hydrogen interstitial (H_i) in a-InGaZnO4 quenched at a rate of 3 K/ps, 168-atom supercell, sample 8 | hybrid DFT (HSE06) (remark: a learned potential made the glass; not checked against measurements; the RPA puts such levels lower in energy) | position of the (+1/-1) defect level below the bottom of the conduction band (energetically most favourable site for each charge, hydride centres only at -1): -0.80 eV | (+1/-1) charge transition level below the conduction band minimum, between the most stable site of each charge state: -0.77 eV